magnesium zinc arsenide (Mg2ZnAs2) [Ibam, orthorhombic], -1.5% uniaxial strain along [001] by r²SCAN => lattice constant a 6.484 Å, lattice constant b 11.12 Å, lattice constant c 5.447 Å, density 4.464 g/cm³, mean distance to the nearest neighbour 2.590 Å, shortest distance from As to its first shell of neighbours 2.534 Å
Ru3Pt [Imm2], +4.5% shear strain between [100] and [010] by MS-PBEl => density of states within about 0.2 eV of the Fermi level 1.020 states/eV per atom, mean Fermi velocity 3.920 10⁵ m/s